LaRhPd in Imma / r²SCAN / mean Bader basin volume (La): 20.1 Å³ / mean Bader basin volume (Rh): 19.0 Å³ / mean Bader basin volume (Pd): 18.4 Å³
SnRuIrO$_{6}$ in P4$_{2}$nm / r²SCAN / mean Bader basin volume (Sn): 9.9 Å³ / mean Bader basin volume (Ru): 10.9 Å³ / mean Bader basin volume (Ir): 12.2 Å³ / mean Bader basin volume (O): 11.2 Å³
Fe5B6 in Cmmm / r²SCAN / mean Bader basin volume (Fe): 8.7 Å³ / mean Bader basin volume (B): 7.2 Å³
Ag$_{2}$HgICl$_{3}$ in Cm / r2SCAN+rVV10 / mean Bader basin volume (Ag): 19.4 Å³ / mean Bader basin volume (Hg): 22.2 Å³ / mean Bader basin volume (I): 37.6 Å³ / mean Bader basin volume (Cl): 26.9 Å³
BaSrCuGe in R3m / r2SCAN+rVV10 / mean Bader basin volume (Ba): 41.7 Å³ / mean Bader basin volume (Sr): 43.4 Å³ / mean Bader basin volume (Cu): 21.6 Å³ / mean Bader basin volume (Ge): 31.8 Å³
Mg$_{2}$Ni$_{3}$Rh in R$\bar{3}$m / r²SCAN / mean Bader basin volume (Mg): 5.7 Å³ / mean Bader basin volume (Ni): 15.7 Å³ / mean Bader basin volume (Rh): 22.7 Å³
Sc$_{3}$Ru$_{3}$GeAs$_{2}$ in P$\bar{6}$2m / r²SCAN / mean Bader basin volume (Sc): 10.3 Å³ / mean Bader basin volume (Ru): 19.2 Å³ / mean Bader basin volume (Ge): 14.1 Å³ / mean Bader basin volume (As): 21.3 Å³
C$_{11}$H$_{12}$BrClN$_{2}$O$_{2}$ in P$\bar{1}$ / r2SCAN+rVV10 / mean Bader basin volume (C): 9.9 Å³ / mean Bader basin volume (H): 5.0 Å³ / mean Bader basin volume (O): 18.5 Å³ / mean Bader basin volume (N): 12.9 Å³ / mean Bader basin volume (Br): 36.3 Å³ / mean Bader basin volume (Cl): 33.6 Å³
NiAlSi in R$\bar{3}$m / r²SCAN / mean Bader basin volume (Ni): 19.4 Å³ / mean Bader basin volume (Al): 6.1 Å³ / mean Bader basin volume (Si): 15.8 Å³
SrTh(CN$_{2}$)$_{3}$ in R3 / r²SCAN / mean Bader basin volume (Sr): 19.4 Å³ / mean Bader basin volume (Th): 20.5 Å³ / mean Bader basin volume (C): 7.0 Å³ / mean Bader basin volume (N): 20.3 Å³
Pt$_{2}$AuB in R$\bar{3}$m / r²SCAN / mean Bader basin volume (Pt): 16.6 Å³ / mean Bader basin volume (Au): 19.1 Å³ / mean Bader basin volume (B): 5.8 Å³
MgIrPtB in Amm2 / r²SCAN / mean Bader basin volume (Mg): 5.3 Å³ / mean Bader basin volume (Ir): 19.8 Å³ / mean Bader basin volume (Pt): 21.3 Å³ / mean Bader basin volume (B): 6.2 Å³
Cs7TaAs4 in Pmn21 / r2SCAN+rVV10 / mean Bader basin volume (Cs): 39.5 Å³ / mean Bader basin volume (Ta): 18.5 Å³ / mean Bader basin volume (As): 45.3 Å³
LaBiSe$_{3}$ in P2$_{1}$/m / r2SCAN+rVV10 / mean Bader basin volume (La): 22.0 Å³ / mean Bader basin volume (Bi): 24.2 Å³ / mean Bader basin volume (Se): 32.9 Å³
YHfPt$_{2}$ in P2$_{1}$/m / r²SCAN / mean Bader basin volume (Y): 15.0 Å³ / mean Bader basin volume (Hf): 13.3 Å³ / mean Bader basin volume (Pt): 26.5 Å³
Ag$_{7}$SbSe$_{6}$ in R3 / r²SCAN / mean Bader basin volume (Ag): 19.2 Å³ / mean Bader basin volume (Sb): 19.1 Å³ / mean Bader basin volume (Se): 27.1 Å³
NiRhGaAl in Pmmm / r²SCAN / mean Bader basin volume (Ni): 13.9 Å³ / mean Bader basin volume (Rh): 19.4 Å³ / mean Bader basin volume (Ga): 12.0 Å³ / mean Bader basin volume (Al): 5.6 Å³
TaNb$_{4}$Ga$_{3}$ in I4/mcm / r²SCAN / mean Bader basin volume (Ta): 16.6 Å³ / mean Bader basin volume (Nb): 16.5 Å³ / mean Bader basin volume (Ga): 17.3 Å³
RbV4Cl11 in Pmma / r2SCAN+U+rVV10 / mean Bader basin volume (Rb): 28.8 Å³ / mean Bader basin volume (V): 10.0 Å³ / mean Bader basin volume (Cl): 27.8 Å³
LuNi2O4 in Fd-3m / r2SCAN+U / mean Bader basin volume (Lu): 13.9 Å³ / mean Bader basin volume (Ni): 8.3 Å³ / mean Bader basin volume (O): 12.2 Å³
Ba$_{6}$Mn$_{5}$O$_{16}$ in Cmce / r2SCAN+U / mean Bader basin volume (Ba): 22.8 Å³ / mean Bader basin volume (Mn): 6.6 Å³ / mean Bader basin volume (O): 13.0 Å³
ZrNbP in Pnma / r²SCAN / mean Bader basin volume (Zr): 14.8 Å³ / mean Bader basin volume (Nb): 16.7 Å³ / mean Bader basin volume (P): 19.8 Å³
Hf$_{4}$CoCuAs$_{2}$ in Pm / r²SCAN / mean Bader basin volume (Hf): 14.8 Å³ / mean Bader basin volume (Co): 17.9 Å³ / mean Bader basin volume (Cu): 17.8 Å³ / mean Bader basin volume (As): 21.6 Å³
AgAu2Al2 in P-1 / r²SCAN / mean Bader basin volume (Ag): 19.0 Å³ / mean Bader basin volume (Au): 24.7 Å³ / mean Bader basin volume (Al): 8.1 Å³